trigonal Cr2MnRb3Cl9 (P-3m1); r2SCAN+U+rVV10; formation energy from the elements: -1.8 eV per atom
Ti5VSe10 (P-1); r2SCAN meta-GGA; formation energy from the elements: -1.3 eV per atom
tetragonal MnTl4Br6 (P4/mnc); r2SCAN+U+rVV10; formation energy from the elements: -1.0 eV per atom
tetragonal Cu4TiSc5 (P4/mmm); r2SCAN meta-GGA; formation energy from the elements: -0.2 eV per atom
orthorhombic Ga3AuZr4 (Pmm2); r2SCAN meta-GGA; formation energy from the elements: -0.6 eV per atom
Rb2MnSnI6 (R-3); r2SCAN+U+rVV10; formation energy from the elements: -1.1 eV per atom
triclinic AlPb2NaF8 (P-1); r2SCAN meta-GGA; formation energy from the elements: -3.0 eV per atom
trigonal Ga2Ni4V3 (P-3m1); r2SCAN meta-GGA; formation energy from the elements: -0.3 eV per atom
C28H20CuN6O8S2 (P-1); r2SCAN+rVV10; formation energy from the elements: -0.2 eV per atom
tetragonal Ir2CrW (I4/mmm); r2SCAN meta-GGA; formation energy from the elements: -0.2 eV per atom
monoclinic FeP4 (C2/c); r2SCAN meta-GGA; formation energy from the elements: -0.3 eV per atom
triclinic C18H21N (P-1); r2SCAN+rVV10; formation energy from the elements: 0.0 eV per atom
tetragonal Ni4Ca2SiP3 (P4mm); r2SCAN meta-GGA; formation energy from the elements: -0.9 eV per atom
tetragonal PtVTi2N (P4/mmm); r2SCAN meta-GGA; formation energy from the elements: -1.2 eV per atom
tetragonal InAuPt2 (P4/mmm); r2SCAN meta-GGA; formation energy from the elements: -0.4 eV per atom
monoclinic SrSn2Cl6·5H2O (C2/c); r2SCAN+rVV10; formation energy from the elements: -1.4 eV per atom
V3Cr8Al (P3m1); r2SCAN meta-GGA; formation energy from the elements: 0.2 eV per atom
rhombohedral Ce3K3GeS8 (R-3m); r2SCAN+rVV10; formation energy from the elements: -1.7 eV per atom
Ba8Pd3Ag (R-3m); r2SCAN+rVV10; formation energy from the elements: -0.3 eV per atom
triclinic C16H26NiO2S4 (P-1); r2SCAN+rVV10; formation energy from the elements: -0.2 eV per atom
orthorhombic NiCu2O4 (Fdd2); r2SCAN+U; formation energy from the elements: -0.7 eV per atom
orthorhombic CuIrBa2 (Amm2); r2SCAN meta-GGA; formation energy from the elements: -0.1 eV per atom
monoclinic UCaRa2O6 (C2/m); r2SCAN meta-GGA; formation energy from the elements: -3.3 eV per atom
La2MoC2 (Pnma); r2SCAN meta-GGA; formation energy from the elements: -0.2 eV per atom